Simulation summary

Q: What does r2SCAN meta-GGA give for Heusler YPd2Pb [Fm-3m]?
A: The bulk modulus is 106 GPa.

Q: What does RPBE give for CdSnSbAs(010) [Cc]?
A: The adsorption energy of H by RPBE is 0.03 eV, the adsorption energy of CH3 by RPBE is 0.71 eV and the adsorption energy of H less that of CH3 by RPBE is -0.68 eV.